a (10-10)-oriented N₃NbZr₂ surface in No. 164 (5.6 Å film) was studied in GGA-PBEsol, where its calculated energy gap equals 0.0 eV. Al₂N₄ScY in No. 5 was studied in r²SCAN, where its calculated maximum gap around the Fermi energy equals 1.411 eV and its calculated E_LUMO − E_HOMO equals 1.411 eV. Within PET-OMat-S (machine-learned potential), a neutral Al vacancy (site 2 of 4) in Al4HfZrC5 in R3m (33-atom cell, from the pure elements) is found to have a defect formation energy of 5.9 eV. Within GGA-PBEsol, a (010)-oriented CoCuTi₂ surface in No. 11 (7.5 Å film) (remark: doubtful: it includes the strain energy of another functional's geometry) is found to have a surface energy γ of 2.5 J m-2. An isolated sheet of S₂Ti in No. 164 (2 layers) was studied in PBE+D3(BJ), where its mean NN distance equals 2.411 Å, its height difference Δz between the highest and lowest atoms equals 8.463 Å and its mean interlayer spacing ⟨d⟩ equals 5.591 Å. a (001)-oriented HLi₄N surface in No. 88 (7.4 Å film) was studied in GGA-PBEsol, where its ionization potential equals 2.5 eV. The (11-20) surface of MgSnSTe in R3m (14.2 Å film) was studied in r²SCAN, where its calculated minimum direct band gap equals 1.450 eV. a (010)-oriented AlAs₆Ga₅ surface in No. 8 (12.2 Å film) was studied in GGA-PBE, where its calculated minimum direct band gap equals 1.040 eV. Within PBE+D3(BJ), an isolated sheet of NbSSe in No. 160 (2 layers) is found to have an energy of cleavage of 0.6 J m-2. a (11-20)-oriented F₃Lu surface in No. 164 (5.8 Å film) was studied in GGA-PBE, where its ionization potential equals 7.8 eV. The (110) surface of AgPb in Pm-3m (12.9 Å film) was studied in GGA-PBE, where its work function Φ equals 3.9 eV. Within DFT-LDA, Nb_Zr in O₂Zr in No. 137 (1 in 8) is found to have a ΔE_sub of 3.4 eV.